Calculated properties

formula & space group & functional & V/N [Å³ per atom] \\
\hline
C16 Si15 Ti1 & P3m1 & r2SCAN & 10.5 \\
CeNi3 & P63/mmc & r²SCAN+rVV10 & 14.0 \\